{"compound": "Ir2Ru3Cu3", "space_group": "P-6m2", "system": "1 + 1 superlattice", "method": "r²SCAN", "V/N [Å^3/atom]": 13}
{"compound": "ordered CdSe0.5S0.5", "space_group": "P3m1", "system": "3 + 3 superlattice", "method": "PBEsol", "V/N [Å^3/atom]": 26}
{"compound": "Au2Ag2Pd", "space_group": "Pmmm", "system": "1 + 1 superlattice", "method": "PET-OMAD-S (machine-learned potential)", "V/N [Å^3/atom]": 16}
{"compound": "ordered TiSe0.5S0.5", "space_group": "P-3m1", "system": "2 + 2 superlattice", "method": "PET-OMat-S (machine-learned potential)", "V/N [Å^3/atom]": 16}
{"compound": "ordered Mg0.5Cd0.5Te", "space_group": "Pmmm", "system": "3 + 3 superlattice", "method": "MACE-MPA-0 (machine-learned potential)", "V/N [Å^3/atom]": 28}
{"compound": "Mn2TaHf", "space_group": "P4/mmm", "method": "r²SCAN", "V/N [Å^3/atom]": 15}
{"compound": "In6AuAgLa2", "space_group": "P4mm", "system": "2 + 2 superlattice", "method": "PBEsol", "V/N [Å^3/atom]": 25}
{"compound": "ordered Mg0.25Cd0.25Zn0.25Hg0.25Se", "space_group": "Pm", "system": "2 + 2 superlattice", "method": "PBEsol", "V/N [Å^3/atom]": 26}